Simulation summary

a single Cu adatom at an A step (with a square microfacet) of Re(0001) by r2SCAN+rVV10 -> d_NN(Re) at the step foot 2.54 angstrom, Bader charge at the step's foot -0.07 e, magnitude of the Hirshfeld-partitioned spin moment at the step foot 0.00 Bohr magnetons